Formula	Space group	System	Functional	Remark	Result
(101) face of alpha-cristobalite SiO₂ carrying 4.9 hydroxyls per square nanometre as single silanols	-	N atom (in C10H29N4Ta; bonded to C and Ta) of reacted Ta(NtBu)(NMe2)3 (turned into C10H29N4Ta (with H2 from the slab, on O)), surface coverage 0.61 nm⁻²	r²SCAN ΔSCF on r²SCAN+rVV10 geometries	not checked against measurements; other products may be lower	core-level N 1s binding-energy shift (relative to N bonded to C and Ta in gaseous Ta(NtBu)(NMe2)3) 1.13 eV; initial-state part of the N 1s shift (relative to N bonded to C and Ta in gaseous Ta(NtBu)(NMe2)3) 1.60 eV; final-state (screening) part of the N 1s shift (relative to N bonded to C and Ta in gaseous Ta(NtBu)(NMe2)3) -0.47 eV
hydroxylated (1̄11) face of monoclinic-phase HfO₂ bearing 2.3 terminal and 2.3 bridging OH groups per square nanometer	-	N atom (in C6H17HfN2O; bonded to 2 C and Hf, and to Hf of the surface) of the adsorbed product of the step O-Hf(NEtMe)3* + H2O → O-Hf(NEtMe)2(OH)* + HNEtMe (earlier: Hf(NEtMe)4 binds at O-H and loses NEtMe as HNEtMe), surface coverage 0.76 nm⁻²	HSE06 ΔSCF on r²SCAN+rVV10 geometries	not checked against measurements; the product may have lower forms	core-level N 1s binding-energy shift (relative to N bonded to 2 C and Hf in gaseous Hf(NEtMe)4) 0.32 eV
beta-Si₃N₄	-	Ptᵢ, charge -2, atom: N with 3 Si at 1.71 to 1.77 Å, 3.0 Å from the defect	HSE06 ΔSCF on r²SCAN geometries	such values missed their lab check	core-level N 1s binding-energy shift (relative to the same site in the perfect crystal) -1.31 eV; core-level N 1s binding-energy shift (relative to the mean over N's sites in the perfect crystal) -1.21 eV
SiO₂/Si₃N₄	-	N atom (bonded to 3 Si at 1.70 to 1.79 Å; 3.3 Å from the defect's centre; 3.7 Å into the amorphous Si3N4 from the interface) at an N vacancy (charge 0; spin moment 1 μB; 5.8 Å into the amorphous Si3N4 from the interface) in a stack	r²SCAN ΔSCF on HSE06 geometries	atoms' shifts narrowly missed their lab check; one small model of the interface; the mean of any spin-split line; atoms move off their sites	core-level N 1s binding-energy shift (relative to the mean line inside the amorphous Si3N4 without the defect) -0.30 eV
wurtzite GaN	P6₃mc	Hᵢ-P_N complex, charge +1, atom: N with 1 H at 1.02 Å and 3 Ga at 1.95 to 1.98 Å, 1.0 Å from the defect	HSE06 ΔSCF on r²SCAN geometries	such values missed their lab check	core-level N 1s binding-energy shift (relative to the perfect crystal) 1.17 eV
pristine TiN (100) facet	-	N atom (bonded to 2 C, and to Ti of the surface) of intact adsorbed pyridine, surface coverage 0.86 nm⁻²	r²SCAN ΔSCF on r²SCAN+rVV10 geometries	not checked against measurements	core-level N 1s binding-energy shift (relative to N bonded to 2 C in gaseous pyridine, after adding the adsorbate-free surface's work function) -3.97 eV; initial-state part of the N 1s shift (relative to N bonded to 2 C in gaseous pyridine, after adding the adsorbate-free surface's work function) -1.01 eV; final-state (screening) part of the N 1s shift (relative to N bonded to 2 C in gaseous pyridine, after adding the adsorbate-free surface's work function) -2.96 eV
TiN(111)/orthorhombic Hf₀.₅Zr₀.₅O₂/TiN(111) stack	-	N atom (bonded to 3 Ti at 2.10 to 2.15 Å and 2 Zr at 2.15 to 2.19 Å; 3.6 Å from the defect's centre; 1.3 Å outside the electrode's outer plane that the polarization points towards) at Al on Ti's site (in the electrode's outer plane that the polarization points towards) in a stack	LAK ΔSCF on r²SCAN geometries	atoms' shifts narrowly missed their lab check; one small model of the interface; includes a wider rearrangement of the stack; atoms move off their sites; the stack's own moments are left out	core-level N 1s binding-energy shift (relative to the same atom without the defect) -0.38 eV
TiN(001)/amorphous HfO₂/TiN(001)	-	N atom (bonded to 1 Al at 2.06 Å and 4 Ti at 2.08 to 2.16 Å; bonded to the added Al; in the electrode's outer plane) at Al on Ti's site (0.3 Å outside the electrode's outer plane) in a stack	LAK ΔSCF on r²SCAN geometries	atoms' shifts narrowly missed their lab check; one small model of the interface; the stack has a lower, rebuilt form	core-level N 1s binding-energy shift (relative to the same atom without the defect) -0.21 eV
clean (001)-oriented C54 TiSi₂ surface	-	N atom (in N2; bonded to N, and to Ti of the surface) of reacted N2O (split into N2 (on Ti) and O (on Si and Ti)), surface coverage 0.64 nm⁻²	r²SCAN ΔSCF on r²SCAN+rVV10 geometries	not checked against measurements; the thin slab distorts; the surface is metastable, as it has a lower form; other products may be lower	core-level N 1s binding-energy shift (relative to N bonded to N and O in gaseous N2O, after adding the adsorbate-free surface's work function) -8.82 eV; initial-state part of the N 1s shift (relative to N bonded to N and O in gaseous N2O, after adding the adsorbate-free surface's work function) -3.43 eV; final-state (screening) part of the N 1s shift (relative to N bonded to N and O in gaseous N2O, after adding the adsorbate-free surface's work function) -5.39 eV
amorphous Al₂O₃ bearing 7.2 fluorine atoms per square nanometer	-	N atom (bonded to 3 H, and to Al of the surface) of intact adsorbed NH3, surface coverage 0.90 nm⁻²	r²SCAN ΔSCF on r²SCAN+rVV10 geometries	not checked against measurements; one small patch, and a learned potential made the glass; the surface is metastable, as it has a lower form; a bond of the surface opens	core-level N 1s binding-energy shift (relative to N bonded to 3 H in gaseous NH3) 2.33 eV; initial-state part of the N 1s shift (relative to N bonded to 3 H in gaseous NH3) 3.47 eV; final-state (screening) part of the N 1s shift (relative to N bonded to 3 H in gaseous NH3) -1.14 eV
rock-salt MgO	-	V_O-N_O complex, charge -1, atom: N with 6 Mg at 2.05 to 2.06 Å, part of the defect	r²SCAN ΔSCF	such values missed their lab check	core-level N 1s binding-energy shift (relative to N on O's site at charge -1) 0.00 eV; initial-state part of the N 1s shift (relative to N on O's site at charge -1) 0.13 eV; final-state (screening) part of the N 1s shift (relative to N on O's site at charge -1) -0.13 eV
Al2O3 on Al0.25Ga0.75N(0001)	-	N atom (bonded to 2 Al at 1.90 to 1.92 Å and 2 Ga at 1.96 to 1.97 Å; 6.1 Å into the Al0.25Ga0.75N from the interface at the N face (000-1) of Al0.25Ga0.75N) in a stack	r²SCAN ΔSCF on HSE06 geometries	atoms' shifts narrowly missed their lab check; one small model of the interface; the glass has partly ordered	core-level N 1s binding-energy shift (relative to the mean line inside the Al0.25Ga0.75N) 0.00 eV
wurtzite AlN	-	Hᵢ-B_Al complex, charge +1, atom: N with 1 B at 1.53 Å and 3 Al at 1.95 to 1.99 Å, 1.5 Å from the defect	PBEsol ΔSCF on r²SCAN geometries	such values missed their lab check	core-level N 1s binding-energy shift (relative to the perfect crystal) 1.33 eV
bare Mo(110)	-	N atom (in CH3N; bonded to C, and to 3 Mo of the surface) of the adsorbed product of the step NMe2* → NMe* + CH3* (earlier: NMe2 is adsorbed alone), coverage 0.89 per nm²	RPBE ΔSCF on r²SCAN+rVV10 geometries	not checked against measurements; the product may have lower forms	core-level N 1s binding-energy shift (relative to N bonded to H and 2 C in gaseous HNMe2, after adding the adsorbate-free surface's work function) -3.00 eV
clean Ru(0001) surface	-	N atom (in C6H18N3Sn; bonded to 2 C and Sn) of reacted Sn(NMe2)4 (split into C6H18N3Sn (on Ru) and C2H6N (on Ru)), surface coverage 0.99 nm⁻²	r²SCAN ΔSCF on r²SCAN+rVV10 geometries	not checked against measurements; other products may be lower; the hole is probably overscreened in this small cell; a charge-transfer final state, so the main line may lie higher	core-level N 1s binding-energy shift (relative to N bonded to 2 C and Sn in gaseous Sn(NMe2)4, after adding the adsorbate-free surface's work function) -0.31 eV; final-state (screening) part of the N 1s shift (relative to N bonded to 2 C and Sn in gaseous Sn(NMe2)4, after adding the adsorbate-free surface's work function) -1.77 eV
Si₃N₄ on (111) silicon	-	N atom (bonded to 3 Si at 1.72 to 1.79 Å; 0.0 Å from the defect's centre; 5.1 Å into the amorphous Si3N4 from the interface) at an N dangling bond (backed by three Si) (charge -1; 5.1 Å into the amorphous Si3N4 from the interface) in a stack	HSE06 ΔSCF	atoms' shifts narrowly missed their lab check; one small model of the interface	core-level N 1s binding-energy shift (relative to the mean line inside the amorphous Si3N4 without the defect) -0.63 eV
zinc-blende GaAs	F4̄3m	V_As-N_As complex, charge -1, atom: N with 4 Ga at 2.04 to 2.11 Å, part of the defect	HSE06 ΔSCF on r²SCAN geometries	such values missed their lab check; one k-point can split like atoms by about 0.3 eV	core-level N 1s binding-energy shift (relative to N on As's site at charge 0) -0.44 eV
4H-SiC	P63mc	interstitial N next to interstitial O, 4H polytype, charge -1, on the C site with 4 Si at 1.88 to 1.90 Å, atom: N with 1 C at 1.42 Å and 2 Si at 1.68 to 1.74 Å, part of the defect	r²SCAN ΔSCF	such values missed their lab check	core-level N 1s binding-energy shift (relative to N on C's site at charge +1) -2.74 eV; initial-state part of the N 1s shift (relative to N on C's site at charge +1) -3.16 eV; final-state (screening) part of the N 1s shift (relative to N on C's site at charge +1) 0.42 eV
amorphous InGaZnO₄ with 6.9 OH groups/nm²	-	N atom (in C11H24N3Zr; bonded to 2 C and Zr) of reacted ZrCp(NMe2)3 (turned into C11H24N3Zr (with H from the slab, on Ga and O)), surface coverage 0.86 nm⁻²	PBEsol ΔSCF on r²SCAN+rVV10 geometries	not checked against measurements; one small patch, and a learned potential made the glass; the surface is metastable, as it has a lower form; other products may be lower	core-level N 1s binding-energy shift (relative to N bonded to 2 C and Zr in gaseous ZrCp(NMe2)3) 0.46 eV
Si(100)-(2×1) with the dangling bond of every dimer atom saturated by one Cl	-	N atom (in C4H12N2Sn; bonded to 2 C and Sn; N-C 1.44 to 1.45 Å, N-Sn 2.02 Å) of reacted Sn(NMe2)4 (split into C4H12Cl2N2Sn (with Cl2 from the slab, with no bond to the surface) and 2 × C2H6N (on Si)), surface coverage 0.85 nm⁻²	HSE06 ΔSCF on r²SCAN+rVV10 geometries	not checked against measurements; other products may be lower	core-level N 1s binding-energy shift (relative to N bonded to 2 C and Sn in gaseous Sn(NMe2)4) 0.14 eV